[PBE] rubidium ruthenium phosphide RbRu2P2 (space group No. 139): crystallographic density Dx = 5.29 g/cm3, energy relative to the most stable decomposition products = -174 meV per atom, cohesive energy per atom = 4.88 eV atom⁻¹, D(EF) = 0.48 per eV per atom
[PBE] Ac-Pd compound AcPd (space group No. 225): volume = 30.6 Å^3/atom
[r2SCAN] CaSi2B2O8 (space group No. 14): net magnetization = 0.00 Bohr magnetons per atom
[r2SCAN] AuCu3-type uranium trialuminide: crystallographic density Dx = 6.72 g/cm3, energy relative to the most stable decomposition products = -37 meV per atom, cohesive energy per atom = 4.34 eV atom⁻¹, D(EF) = 0.50 per eV per atom; vs experiment: density 6.8 g/cm³ (theoretical density)